SiC (F-43m), S substituting for C at the C core of a 30° Shockley partial, Burgers vector 1/6⟨112⟩, line along ⟨110⟩, glide plane (111), core structure: glide set, with its core atoms paired along the line, one defect per 12.3 Å of line
functional: r2SCAN meta-GGA
remark: this method missed its lab check in Si
defect–dislocation interaction energy, attraction counted as positive, Fermi energy 0.49 eV above the valence band edge: 1.00 eV
defect–dislocation interaction energy, attraction counted as positive, Fermi energy 1.72 eV above the valence band edge: 3.00 eV